Q: What does LDA give for FeCoNi₂B₄ in Pm?
A: The volume is 7.5 Å³/atom.

Task: estimate the PET-OMat-S (machine-learned potential) result for cubic CsO₄Cl in F4̄3m.
Answer: lowest optical phonon at the zone centre (negative if imaginary) -39.10 cm⁻¹

Task: estimate the optB88-vdW result for ZrHfSiO₆ in P2.
Answer: mean electron mass 0.60 m_e

Q: What does PET-OMAD-S+D3(BJ) (machine-learned potential) give for BiSbSe₂Te in R3m?
A: The elastic constant C44 is 40.56 GPa and the Poisson's ratio (Hill average) is 0.289.

Task: estimate the revPBE result for IrAl₂ in P4/mmm ([110] axis strained by +1.5%, remaining dimensions unchanged).
Answer: density of states within about 0.2 eV of the Fermi level 0.321 states/eV per atom and mean Fermi velocity 8.452 10⁵ m/s

Task: estimate the PBE result for Cr₃Au₄Cu₆ in P6₃/mmc.
Answer: largest spin moment on one atom 3.340 μB

Task: estimate the PBE result for Co5Pt2Cu in P3m1 (+1.5% biaxial strain in the (0001) plane, other dimensions held).
Answer: net moment 1.14 μB/atom

Q: What does PBEsol give for YScAlN₃ in I4mm?
A: The volume is 11.7 Å³/atom.